The reaction O-H* + AlMe2Cl → O-AlMeCl* + CH4 (first ligand exchange) on hydroxylated α-cristobalite SiO2(101) with 4.9 single silanols per nm² (in-plane supercell area 1.63 nm²) was studied in transition-state theory on r2SCAN+rVV10 (remark: this method missed its lab check on barriers), where its log k (base 10, s⁻¹) referenced to the adsorbed state, T = 100 °C equals 5.7, its log k (base 10, s⁻¹) referenced to the adsorbed state, T = 200 °C equals 7.4, its log k (base 10, s⁻¹) referenced to the adsorbed state, T = 300 °C equals 8.4 and its log k (base 10, s⁻¹) referenced to the adsorbed state, T = 400 °C equals 9.2.

Within transition-state theory on r2SCAN+rVV10, the reaction SiH2Cl* + H* → SiH2* + HCl(g) (elimination from an adsorbed fragment; the group's Cl leaves with the other site's H, and its Si atom bonds to that site) at two neighbouring rebonded atoms at a step's foot (Si-SiH2Cl and Si-H) on otherwise H-covered Si(001)-2×1 with rebonded SB steps (4.73 nm² cell) (remark: not checked against measurements) is found to have a log10 k (k in s⁻¹) at 400 °C of -7.6, a log10 k (k in s⁻¹) at 600 °C of -2.9, a log10 k (k in s⁻¹) at 800 °C of 0.1 and a log10 k (k in s⁻¹) at 1000 °C of 2.2.

The reaction OH* + H* → O* + H2(g) (elimination from an adsorbed fragment; the group's H leaves with the other site's H) at two neighbouring top atoms (Ga-OH and Ga-H) on GaN(0001) with H background coverage around the reaction site (three-quarters of the surface atoms H-terminated, A = 1.05 nm² per cell) was studied in transition-state theory on ωB97M-V//r2SCAN+rVV10 (remark: not checked against measurements; the surface rearranged as it relaxed), where its log10 k (k in s⁻¹) at 700 °C equals 4.0, its log10 k (k in s⁻¹) at 900 °C equals 5.4 and its log10 k (k in s⁻¹) at 1100 °C equals 6.4.

The etch step (*Ge)(*Si)SiF2 + HF(g) + H2O(g) → (*Si)SiF3 + *GeH + H2O(g) (HF breaking the Si-Ge back bond, with H2O as the proton's relay; once the site has reacted with 1 HF) on Si0.5Ge0.5(100) 2×1 with a single H bonded to each dimer atom (Si site starting with two Si–F bonds (1.60, 1.60 Å), one Si–Si bond (2.35 Å) and one Si–Ge bond (2.38 Å), 1.22 nm² periodic cell) was studied in transition-state theory on HSE06-D3(BJ)//r2SCAN+rVV10 (remark: r2SCAN+rVV10 missed its lab check on barriers; a lower path may exist; one random arrangement of the alloy), where its common logarithm of the elementary-step rate constant in s⁻¹ at 25 °C, referenced to the adsorbed state equals -9.1, its common logarithm of the elementary-step rate constant in s⁻¹ at 250 °C, referenced to the adsorbed state equals -0.5 and its common logarithm of the elementary-step rate constant in s⁻¹ at 600 °C, referenced to the adsorbed state equals 4.0.

Within transition-state theory on r2SCAN+rVV10, the reaction H* + H* → H2(g) (recombinative desorption) with one atom from each of two neighbouring top atoms that aren't dimerised (GeH-H and GeH-H) on H-terminated Ge(001)-(2×1) (in-plane supercell area 2.56 nm²) (remark: this method missed its lab check on barriers; a lower path may exist) is found to have a log10 k (k in s⁻¹) at 300 °C of -2.5, a log10 k (k in s⁻¹) at 400 °C of 0.2 and a log10 k (k in s⁻¹) at 500 °C of 2.2.

Within transition-state theory on RPBE//r2SCAN+rVV10, the reaction O-H* + AlMe2Cl → O-AlMeCl* + CH4 (first ligand exchange) on hydroxylated monoclinic HfO2(-111), with 2.3 terminal OH and 2.3 bridging OH per nm² (A_cell = 1.31 nm²) (remark: r2SCAN+rVV10 missed its lab check on barriers) is found to have a decadic logarithm of the unimolecular rate constant (s⁻¹) for reaction of the adsorbed complex at 100 °C of 6.0, a decadic logarithm of the unimolecular rate constant (s⁻¹) for reaction of the adsorbed complex at 200 °C of 7.5, a decadic logarithm of the unimolecular rate constant (s⁻¹) for reaction of the adsorbed complex at 300 °C of 8.5 and a decadic logarithm of the unimolecular rate constant (s⁻¹) for reaction of the adsorbed complex at 400 °C of 9.2.

The reaction Si2H6(g) + H* → SiH3* + SiH4(g) (exchange with a surface group; the molecule's Si atom gives one of its own H atoms to the leaving group, and takes the surface's) at a surface Si atom on hydrogen-covered silicon (001)-2×1 surface with a single subsurface carbon atom immediately under the reacting site (in-plane supercell area 2.36 nm²) was studied in transition-state theory on rev-vdW-DF2//r2SCAN+rVV10 (remark: not checked against measurements), where its log k (base 10, s⁻¹) referenced to the adsorbed state, T = 800 °C equals 4.1.

Within transition-state theory on r2SCAN+rVV10, the etch step (*N)2(*NH)Si(OCH3) + HF(g) + H2O(g) → (*N)2(*NH)SiF + CH3OH(g) + H2O(g) (HF replacing OCH3, with H2O as the proton's relay) on β-Si3N4(0001) with NH2 and NH coverages of 6.0 and 6.0 nm⁻² (A_cell = 1.50 nm²) (remark: this method missed its lab check on barriers; a lower path may exist) is found to have a decadic logarithm of the barrier-crossing rate constant in s⁻¹ from the adsorbed state at 25 °C of -16.8, a decadic logarithm of the barrier-crossing rate constant in s⁻¹ from the adsorbed state at 250 °C of -4.5 and a decadic logarithm of the barrier-crossing rate constant in s⁻¹ from the adsorbed state at 600 °C of 1.9.